Simulation summary

Formula  System  Method  Remark  Result
Cr at the Σ5 symmetric tilt grain boundary with [001] tilt axis and (310) GB plane in bcc Mo  substitutional at the most compressed Mo site, one solute per 0.78 nm²  r2SCAN  this method missed its lab check  impurity segregation energy with respect to the substitutional position in bulk Mo (negative = attractive) -0.01 eV
Mg at the coincidence interface of Mo(110) with TiN(001)  one solute atom per 0.84 nm², matched at 12:10 surface cells, rotated by 26.2°, TiN strained by -1.9% and -4.1%  PBEsol  not checked against measurements; an idealized interface, with no sites tried inside the TiN  E_seg at the most favorable segregation site, relative to a substitutional site in bulk Mo (negative if bound) -0.71 eV